crystal  symmetry  method  remark  result
trigonal BaVTeO6(10-12) surface  P-31c, No. 163  DFT (r2SCAN)  -  surface energy 0.62 J/m2
orthorhombic TiMoN2 (titanium molybdenum nitride)  Pmmn, No. 59  Boltzmann equation in r2SCAN  without scattering by electrons; metallic, and in good metals electrons carry most of the heat; the lattice part leaves out scattering by electrons, so may be too high  electronic thermal conductivity by Wiedemann Franz at 300 K (r2SCAN) 28.00 W/(m K); ratio of the best direction's lattice thermal conductivity to the worst's at 300 K by the Boltzmann equation in r2SCAN 1.54; lattice thermal conductivity in its worst direction at 300 K by the Boltzmann equation in r2SCAN 42.65 W/(m K); mean lattice thermal conductivity at 300 K by the Boltzmann equation in r2SCAN 54.23 W/(m K); mean lattice thermal conductivity in r2SCAN at 300 K in grains of 20 nm 12.4 W/(m K)
Au6Zn8Sn  R-3  DFT (r2SCAN)  -  net moment 0.00 μB/atom
LuMg2Ir  Cmcm  the Boltzmann equation for a metal (on r2SCAN's electron-phonon coupling, with PBEsol's spin-orbit correction)  -  mean free path of electrons at 300 K in r2SCAN, with any correction for spin-orbit coupling 7.6 nm; phonon-limited resistivity at 300 K 22.77 μΩ cm; resistivity at 300 K of a square wire 8 nm wide in r2SCAN, with any correction for spin-orbit coupling 30.2 μΩ cm; Drude lifetime of the electrons at 300 K in r2SCAN, with any correction for spin-orbit coupling 13.3 fs; ratio of the highest to the lowest resistivity by direction in r2SCAN, with any correction for spin-orbit coupling 1.56; phonon-limited resistivity at 300 K along the best direction in r2SCAN, with any correction for spin-orbit coupling 18.81 μΩ cm